Formula, Space group, Method, Remark, Result
LuAl2Ga2N5, R3m, r²SCAN, -, hole mass (harmonic mean over directions) 0.721 m_e
AlIn3Ga2As2P4, C2, r²SCAN, -, hole mass (harmonic mean over directions) 0.210 m_e; highest zone-centre vibration of the computed cell 407.4 cm⁻¹; energy of mixing from In2GaAsP2 and Al2GaAsP2 in the I-4m2 structure 2.624 meV/atom
tetragonal BeHg4S5, I-4, GGA-PBEsol, doubtful: the gap is so narrow that the bands may be inverted, hole mass (harmonic mean over directions) 0.121 m_e
monoclinic MgSnPAs, Cc, mBJ, -, hole mass (harmonic mean over directions) 0.330 m_e
trigonal In3AlGa2Sb6, P31m, mBJ, -, hole mass (harmonic mean over directions) 0.110 m_e
tetragonal NbVO5, P4/nmm, TASK, -, hole mass (harmonic mean over directions) 2.176 m_e
rhombohedral ScYS3, R3c, GGA-PBEsol, -, hole mass (harmonic mean over directions) 0.486 m_e; shear modulus (Hill average) 28.55 GPa; Young's modulus (Hill average) 76.47 GPa; elastic constant C11 120.2 GPa; elastic constant C12 72.84 GPa
monoclinic AlGaS3, Cc, GGA-PBEsol, -, hole mass (harmonic mean over directions) 1.347 m_e; shear modulus (Hill average) 24.47 GPa; Young's modulus (Hill average) 59.27 GPa; highest zone-centre vibration of the computed cell 489.3 cm⁻¹; energy of mixing from Ga2S3 and Al2S3 in the Cc structure 2.659 meV/atom; Poisson's ratio (Hill average) 0.211
monoclinic K2LiAgThO4, Cm, r²SCAN, doubtful, hole mass (harmonic mean over directions) 3.995 m_e
rhombohedral ordered In0.2Al0.8P, R3m, GGA-PBEsol, -, hole mass (harmonic mean over directions) 0.361 m_e; shear modulus (Hill average) 42.24 GPa; Young's modulus (Hill average) 108.2 GPa; elastic constant C11 146.4 GPa; elastic constant C12 54.09 GPa
SrBe2As2, I4/mmm, r²SCAN, -, hole mass (harmonic mean over directions) 0.214 m_e
monoclinic MnZnP2O7, C2, r²SCAN, -, hole mass (harmonic mean over directions) 1.751 m_e; shear modulus (Hill average) 49.63 GPa; Young's modulus (Hill average) 132.5 GPa; largest spin moment on one atom 4.388 μB; Poisson's ratio (Hill average) 0.335; longitudinal speed of sound in a polycrystal 7.059 km/s
monoclinic CaZn2PBr3, Pm, r²SCAN, doubtful, hole mass (harmonic mean over directions) 2.382 m_e
cubic BaSrCdMoO6, F-43m, GGA-PBEsol, doubtful, hole mass (harmonic mean over directions) 0.641 m_e
tetragonal MgHgSn2P4, I-4, WC, -, hole mass (harmonic mean over directions) 0.131 m_e
monoclinic Sc3Tl2InSe6, C2/m, r²SCAN, -, hole mass (harmonic mean over directions) 0.240 m_e
rhombohedral Pb3Ge4S3Se4, R3m, r²SCAN, doubtful, hole mass (harmonic mean over directions) 0.228 m_e
tetragonal Zr2GeSnO8, I-4, N12, doubtful, hole mass (harmonic mean over directions) 3.347 m_e
wurtzite-stannite ZnAg2SiS4, -, LDA+U, -, hole mass (harmonic mean over directions) 0.983 m_e
rhombohedral Cs2K2BeBi2, R3m, r2SCAN+SOC, -, hole mass (harmonic mean over directions) 1.640 m_e; energy of mixing from Cs4BeBi2 and K4BeBi2 in the R-3m structure 20.02 meV/atom
rhombohedral KRhSSe, R3m, N12, -, hole mass (harmonic mean over directions) 1.432 m_e
CsAsO3, Pmmn, HLE16, doubtful, hole mass (harmonic mean over directions) 6.176 m_e
NaLi2TaSSe3, Cm, GGA-PBEsol, doubtful, hole mass (harmonic mean over directions) 2.234 m_e
monoclinic Rb2NaRhI4Br2, C2/m, DFT-LDA, doubtful, hole mass (harmonic mean over directions) 0.922 m_e
orthorhombic Ga2SiO5, Pnnm, r²SCAN, doubtful, hole mass (harmonic mean over directions) 4.598 m_e
monoclinic Cs2Na3LiP2, Pm, DFT-LDA, -, hole mass (harmonic mean over directions) 1.079 m_e
trigonal Ag2SnF6, P-31m, r²SCAN, doubtful, hole mass (harmonic mean over directions) 2.886 m_e
cubic LiScAuTl, F-43m, r²SCAN, doubtful: the gap is so narrow that the bands may be inverted, hole mass (harmonic mean over directions) 0.325 m_e
rhombohedral NaYSSe, R3m, r²SCAN, -, hole mass (harmonic mean over directions) 0.573 m_e
rhombohedral LuLiSTe, R-3m, DFT-LDA, -, hole mass (harmonic mean over directions) 0.623 m_e
monoclinic SrPbZnO2ICl, Cm, optB88-vdW, -, hole mass (harmonic mean over directions) 0.949 m_e
monoclinic SrNb2O6, C2/m, SOGGA, doubtful, hole mass (harmonic mean over directions) 1.213 m_e